[r²SCAN] monoclinic Lu4N2S3 (No. 12): magnetic moment per atom = 0.00 μ_B/atom
[r²SCAN] triclinic Zr15MoO32 (No. 1) (remark: the magnetic order is undecided): magnetic moment per atom = 0.04 μ_B/atom